Computed values

When MgGa2PbN4 in Pmm2 (on the lattice of MgGa2SnN4) is calculated with PBEsol (remark: doubtful: the gap is so narrow that the bands may be crossed or inverted), the calculated direct band gap is 0.102 eV. We ran TASK on Mg3Zn4Te7 in R3m and found that its hole effective mass (harmonic mean over directions) is 0.418 m_0. When Ti2CGe in R3m is calculated with r²SCAN, the ΔEf is -0.89 eV per atom. When ZnHg4SSeTe3 in Cm is calculated with r²SCAN, the average volume per atom is 30.6 Å³ per atom.